Relaxed structures from a DFT study of Ir(cyclo[C(CHCH3)CHCHCHCH])(cod) adsorbed on Ir(211)

They can include metastable forms and reference structures, such as a clean host or a free molecule. Learned potentials proposed many of the starting structures, and made any amorphous part.

A slab (C15H20Ir121), relaxed in rev-vdW-DF2 with the first 60 atoms held:
156
Lattice="13.643 0 0 -2.7286 13.3674 0 0 0 27.5" pbc="T T F"
Ir 6.822 0 6
Ir -0.273 1.337 6
Ir 6.276 2.674 6
Ir -0.819 4.01 6
Ir 5.73 5.347 6
Ir -1.364 6.684 6
Ir 5.184 8.02 6
Ir -1.91 9.357 6
Ir 4.639 10.694 6
Ir -2.456 12.031 6
Ir 2.183 0.446 6.788
Ir 8.732 1.782 6.788
Ir 1.637 3.119 6.788
Ir 8.186 4.456 6.788
Ir 1.091 5.792 6.788
Ir 7.64 7.129 6.788
Ir 0.546 8.466 6.788
Ir 7.094 9.803 6.788
Ir 0 11.139 6.788
Ir 6.549 12.476 6.788
Ir 11.187 0.891 7.575
Ir 4.093 2.228 7.575
Ir 10.642 3.565 7.575
Ir 3.547 4.901 7.575
Ir 10.096 6.238 7.575
Ir 3.002 7.575 7.575
Ir 9.55 8.912 7.575
Ir 2.456 10.248 7.575
Ir 9.004 11.585 7.575
Ir 1.91 12.922 7.575
Ir 0 0 8.363
Ir 6.549 1.337 8.363
Ir -0.546 2.674 8.363
Ir 6.003 4.01 8.363
Ir -1.091 5.347 8.363
Ir 5.457 6.684 8.363
Ir -1.637 8.02 8.363
Ir 4.912 9.357 8.363
Ir -2.183 10.694 8.363
Ir 4.366 12.031 8.363
Ir 9.004 0.446 9.151
Ir 1.91 1.782 9.151
Ir 8.459 3.119 9.151
Ir 1.364 4.456 9.151
Ir 7.913 5.792 9.151
Ir 0.819 7.129 9.151
Ir 7.367 8.466 9.151
Ir 0.273 9.803 9.151
Ir 6.822 11.139 9.151
Ir -0.273 12.476 9.151
Ir 4.366 0.891 9.938
Ir 10.914 2.228 9.938
Ir 3.82 3.565 9.938
Ir 10.369 4.901 9.938
Ir 3.274 6.238 9.938
Ir 9.823 7.575 9.938
Ir 2.729 8.912 9.938
Ir 9.277 10.248 9.938
Ir 2.183 11.585 9.938
Ir 8.732 12.922 9.938
Ir 13.345 1.335 10.722
Ir 6.258 2.657 10.693
Ir 12.806 4.014 10.723
Ir 5.707 5.341 10.716
Ir 12.267 6.68 10.72
Ir 5.159 8.014 10.727
Ir 11.709 9.347 10.726
Ir 4.615 10.686 10.722
Ir 11.164 12.028 10.714
Ir 4.071 13.358 10.709
Ir 2.148 0.446 11.459
Ir 8.699 1.788 11.485
Ir 1.6 3.122 11.462
Ir 8.155 4.443 11.478
Ir 1.053 5.802 11.495
Ir 7.607 7.115 11.471
Ir 0.52 8.451 11.486
Ir 7.068 9.8 11.454
Ir -0.031 11.127 11.461
Ir 6.512 12.477 11.462
Ir 11.19 0.903 12.258
Ir 4.094 2.238 12.258
Ir 10.635 3.563 12.269
Ir 3.532 4.916 12.257
Ir 10.095 6.229 12.269
Ir 2.995 7.577 12.28
Ir 9.554 8.903 12.266
Ir 2.47 10.233 12.289
Ir 9.01 11.597 12.258
Ir 1.918 12.913 12.258
Ir 6.54 1.32 13.085
Ir 13.08 2.669 13.149
Ir 6.013 3.978 13.081
Ir 12.531 5.341 13.139
Ir 11.987 8.011 13.14
Ir 4.922 9.348 13.131
Ir 11.446 10.703 13.133
Ir 4.368 12.027 13.144
Ir 10.899 13.366 13.133
Ir 5.468 6.703 13.167
Ir 9.002 0.441 13.783
Ir 1.908 1.793 13.79
Ir 1.347 4.406 13.766
Ir 7.879 5.78 13.816
Ir 7.357 8.492 13.792
Ir 0.228 9.83 13.771
Ir 6.802 11.139 13.784
Ir -0.308 12.483 13.78
Ir 8.413 3.114 13.916
Ir 0.737 7.145 13.933
Ir 4.271 0.865 14.498
Ir 3.826 3.539 14.531
Ir 3.185 6.192 14.538
Ir 9.726 7.577 14.507
Ir 9.186 10.241 14.505
Ir 2.068 11.613 14.499
Ir 8.645 12.893 14.502
Ir 10.827 2.223 14.581
Ir 10.258 4.885 14.585
Ir 2.652 8.942 14.559
Ir 5.611 5.274 15.377
H 6.614 2.438 15.603
C 7.553 2.949 15.89
C 1.028 7.188 16.134
H 8.225 0.956 16.158
C 2.076 6.148 16.376
H 8.105 6.128 16.385
C 1.729 8.484 16.426
C 10.659 2.896 16.593
C 7.068 4.224 16.58
C 10.48 4.396 16.627
C 3.367 6.769 16.633
H 0.028 7.032 16.557
C 3.139 8.234 16.62
H 1.813 5.14 16.697
C 8.233 1.885 16.77
H 11.464 4.869 16.809
H 11.691 2.634 16.901
H 1.199 9.335 16.856
C 8.004 5.311 17.129
C 4.594 6.066 17.118
H 3.839 8.927 17.09
C 9.649 2.048 17.35
H 6.437 3.846 17.408
H 5.351 6.818 17.419
H 10.072 1.038 17.475
H 7.541 1.676 17.611
C 9.449 5.004 17.588
H 3.712 4.227 17.904
H 9.851 5.978 17.916
H 7.496 5.779 17.992
C 4.306 5.087 18.252
H 9.57 2.462 18.374
H 9.405 4.374 18.494
H 5.231 4.695 18.696
H 3.737 5.586 19.056
